{"formula": "dimerized Si(100) slab (2×1 reconstruction, one terminal H per dimer atom)", "case": "gain peak (mostly the wag of CH2 bonded to two C) in the infrared difference spectrum (after less before, reacting groups only, field normal to the surface, 20 cm-1 line width) of the step Si-H* + Si(nPr)(OMe)3 → Si-Si(nPr)(OMe)2* + MeOH, in-plane cell area of 1.2 nm²", "xc": "r2SCAN+rVV10", "remark": "the product may have lower forms", "harmonic wavenumber [cm-1]": 1353}
{"formula": "hydroxylated α-cristobalite SiO2(101) (single silanols, 4.9 OH/nm²)", "case": "band of the O-H stretch of weakly hydrogen-bonded OH bonded to Si (the higher in wavenumber of 2 such; one mode per cell) at the reacting site after the step Hf-O-H* + ZrCl4 → Hf-O-ZrCl3* + HCl (earlier: HfCl4 binds at O-H and loses Cl as HCl, then H2O replaces the grafted group's Cl with OH, releasing HCl (three times)), in-plane cell area of 1.6 nm²", "xc": "r2SCAN+rVV10", "remark": "such values missed their lab check in r2SCAN+rVV10; the product may have lower forms", "harmonic wavenumber [cm-1]": 3694, "harmonic wavenumber with D in place of H [cm-1]": 2690}
{"formula": "(0001)-oriented β-Si3N4 with 6.0 NH2 and 6.0 NH surface species per nm²", "case": "gain peak (mostly the bend of NH bonded to Hf and Si) in the infrared difference spectrum (after less before, reacting groups only, field normal to the surface, 20 cm-1 line width) of the step N-H* + Hf(MeCp)2Me(OMe) → N-Hf(MeCp)2(OMe)* + CH4, in-plane cell area of 1.5 nm²", "xc": "r2SCAN+rVV10", "remark": "such values missed their lab check in r2SCAN+rVV10; the product may have lower forms", "harmonic wavenumber [cm-1]": 1096}